Computed values

In2TeSe (space group R3m) | r²SCAN (remark: doubtful: it includes the strain energy of another functional's geometry) | formation enthalpy: -0.6 eV/atom
Ge2BiSbTe5 (space group Cm, monoclinic) | PBE (remark: doubtful: it includes the strain energy of another functional's geometry) | formation enthalpy: -0.1 eV/atom
ScCu6Al6 (space group Immm) | r²SCAN (remark: doubtful: it includes the strain energy of another functional's geometry) | formation enthalpy: -0.4 eV/atom
TaSiC2 (space group P3m1, trigonal) | WC (remark: doubtful: it includes the strain energy of another functional's geometry) | formation enthalpy: -0.1 eV/atom